DFT results

Task: estimate the HSE06 at r²SCAN's lattice result for carbon on the oxygen site adjacent to hydrogen at an interstitial site in α-quartz O2Si (C1-symmetric defect with net charge +1).
Answer: C–H bond length at the defect 1.094 angstrom